First-principles data

r2SCAN with HSE06 band edges gives Sb replacing Se in GeIrSe (P2_1) (site 2a at 0.15 0.75 0.62) an acceptor level (0/-) above Ev of 0.01 eV and an acceptor level (0/-) below Ec of 1.34 eV.